Simulation summary

harmonic transition-state theory on optB88-vdW//rev-vdW-DF2 predicts that RhCl(PF3)2(a) → RhCl(PF3)(a) + PF3(a) on aluminum-precovered rhodium (111) at 11.4 Al nm⁻² (1.57 nm² surface supercell) (remark: the same calculation in rev-vdW-DF2 missed its lab check on clean surfaces' barriers; the surface itself rearranges; counts from the reactant's rearranged layer; the top may be too high, as its layer is in a higher form than the reactant's; the search may have missed a lower arrangement of the layer; may be too fast, as any rise to the separated fragments isn't counted) has a log10 of the reaction probability per collision from the gas (300 °C) of 0.0.
HSE06-D3(BJ)//r2SCAN+rVV10 gives the etch step (*Ge)3GeBr + HCl(g) → (*Ge)2GeBrCl + *GeH (HCl breaking the Ge-Ge back bond) on Ge(111) with every top Ge atom bearing a single Br (simulation cell with a 1.25 nm² cross-section parallel to the surface) (remark: r2SCAN+rVV10 missed its lab check on barriers) an activation barrier (from the adsorbed state) of 3.38 eV, a transition-state energy (relative to the separated reactants) of 3.18 eV, a reverse barrier of 1.41 eV and an overall barrier (largest rise from any state to a later one) of 3.38 eV.
r2SCAN with HSE06 band edges gives the Br_O defect in B-Nb2O5 (at the 4e position coordinated by 2 Nb atoms, mean bond length 1.93 Å, optimal growth conditions for incorporation, with Br and O chemical potentials of -1.08 and -3.19 eV referenced to the pure elements) (remark: an unsure finite-size correction; not checked against measurements) a formation energy with Fermi level at valence band top (charge +7) of -8.72 eV and a formation energy with Fermi level at valence band top (charge +5) of -5.67 eV.
r2SCAN+rVV10 with PBEsol's Born charges and ε∞ gives a cell of 16 CaO formula units in the NaCl structure with 4 Sr substituting for Ca (one quasi-random cell, stress-free, space group Fmm2, pseudocubic axes a ≤ b ≤ c, single domain at 0 K and fixed strain) (remark: not checked against measurements) a permittivity between fields of ±1 MV/cm (along c) of 16.6, a polarization induced by 1 MV/cm (along c) of 1.38 μC/cm² and an energy density stored at 1 MV/cm (along c) of 0.69 J/cm³.